Cu₂ZrTe₃ (C2/m), substitutional aluminum on the zirconium site (Al_Zr) | HSE | (0/−) CTL above the VBM: 0.02 eV | (0/−) CTL below the CBM: 0.28 eV
α-quartz silicon(IV) oxide (P3₂21), sulfur–tin defect pair (S_O–Sn_Si) | HSE (remark: S_O–Sn_Si(+3) may not be converged) | (3+/+) CTL above the VBM: 1.07 eV | (3+/+) CTL below the CBM: 6.72 eV
Ca₅Ge₃O₁₁ (P1̄), oxygen interstitial (Oᵢ) | r2SCAN with HSE06 band edges | (+/0) CTL above the VBM: 0.70 eV | (+/0) CTL below the CBM: 4.49 eV | (0/−) CTL above the VBM: 2.45 eV | (0/−) CTL below the CBM: 2.74 eV | (−/2−) CTL above the VBM: 2.73 eV | (−/2−) CTL below the CBM: 2.47 eV
CaHfTi₂O₇ (P1̄), substitutional aluminum on the titanium site (Al_Ti), site multiplicity 2, Wyckoff letter i, coordinates 0.37, 0.13, 0.75 | HSE | (+/0) CTL above the VBM: 0.71 eV | (+/0) CTL below the CBM: 3.92 eV | (0/−) CTL above the VBM: 0.80 eV | (0/−) CTL below the CBM: 3.83 eV
spinel zinc indate (Fd3̄m), indium on the zinc site (In_Zn) | r2SCAN with HSE06 band edges (remark: Its formation energy is below zero at every Fermi level, so either the crystal takes up this defect in bulk, or a competing phase that would limit it isn't listed) | (+/0) CTL above the VBM: 2.92 eV | (+/0) CTL below the CBM: 0.03 eV
Ag₄CdSi₂S₇ (Cc), cadmium vacancy (V_Cd) | HSE (remark: further charges may be stable) | (−/2−) CTL above the VBM: 0.55 eV | (−/2−) CTL below the CBM: 1.83 eV
Ca₂PtSnO₆ (P2₁/c), calcium vacancy (V_Ca) | HSE (remark: further charges may be stable) | (−/2−) CTL above the VBM: 0.64 eV | (−/2−) CTL below the CBM: 2.12 eV
BaCaGa4O8 (Imm2), Li on Ca's site | r2SCAN with HSE06 band edges | (+/0) CTL above the VBM: 1.20 eV | (+/0) CTL below the CBM: 3.73 eV | (0/−) CTL above the VBM: 1.35 eV | (0/−) CTL below the CBM: 3.58 eV
ordered SrSe₀.₂S₀.₈ (C2/m), substitutional fluorine on the sulfur site (F_S), site multiplicity 4, Wyckoff letter i, coordinates 0.2, 0, 0.3 | HSE (remark: further charges may be stable) | (+/0) CTL above the VBM: 3.24 eV | (+/0) CTL below the CBM: 0.05 eV
o-hafnium(IV) oxide (Pca2₁), scandium–strontium defect pair (Sc_Hf–Sr_Hf) | PBE0 (remark: the host may rearrange around Sc_Hf–Sr_Hf(+1)) | (+/0) CTL above the VBM: 1.12 eV
tin(II) oxide (Pmn2₁), substitutional indium on the tin site (In_Sn) | DD-RSH-CAM | (+/0) CTL above the VBM: 0.44 eV | (+/0) CTL below the CBM: 1.97 eV | (0/−) CTL above the VBM: 1.13 eV | (0/−) CTL below the CBM: 1.29 eV
Al4SbAs3 (P-43m), Mn on Al's site | r2SCAN+rVV10 with HSE06 band edges | (0/−) CTL above the VBM: 0.62 eV | (0/−) CTL below the CBM: 0.74 eV
perovskite calcium metastannate, substitutional fluorine on the oxygen site (F_O), Wyckoff site 4c, atomic coordinates 0.46, 0.25, 0.6 | HSE | (+/0) CTL above the VBM: 4.16 eV | (+/0) CTL below the CBM: 0.02 eV
diamond cubic Si (Fd-3m), As on Si's site next to Pt on Si's site | HSE | (+/0) CTL above the VBM: 0.60 eV | (+/0) CTL below the CBM: 0.54 eV | (0/−) CTL above the VBM: 1.00 eV | (0/−) CTL below the CBM: 0.14 eV
MgCdTe2 (P3m1), Te on Cd's site | r2SCAN+rVV10 with HSE06 band edges | (2+/+) CTL above the VBM: 0.25 eV | (2+/+) CTL below the CBM: 1.97 eV | (+/0) CTL above the VBM: 0.64 eV | (+/0) CTL below the CBM: 1.58 eV | (0/−) CTL above the VBM: 1.58 eV | (0/−) CTL below the CBM: 0.64 eV
NaAlSiO4 (Pca21), Al on Na's site, site 4a at 0.02 0.05 0 | HSE (remark: further charges may be stable) | (2+/+) CTL above the VBM: 4.39 eV | (2+/+) CTL below the CBM: 2.13 eV | (+/0) CTL above the VBM: 4.44 eV | (+/0) CTL below the CBM: 2.08 eV